Formula, Symmetry, Theory, Result
MgSc, "P4/nmm, #129", DFT-r2SCAN, electric field gradient Vzz at Sc 0.11 ×10²¹ V/m²; EFG asymmetry parameter η at the Sc site 0.00; magnitude of the Sc quadrupole coupling constant 0.582 MHz; highest pure quadrupole resonance frequency of scandium 0.125 MHz; electric field gradient Vzz at Mg -0.12 ×10²¹ V/m²; EFG asymmetry parameter η at the Mg site 0.00
PdMgCa, "P-62m, #189", DFT-r2SCAN, electric field gradient Vzz at Ca -0.90 ×10²¹ V/m²; EFG asymmetry parameter η at the Ca site 0.02; magnitude of the Ca quadrupole coupling constant 0.887 MHz; highest pure quadrupole resonance frequency of calcium 0.190 MHz; electric field gradient Vzz at Mg -0.63 ×10²¹ V/m²; EFG asymmetry parameter η at the Mg site 0.74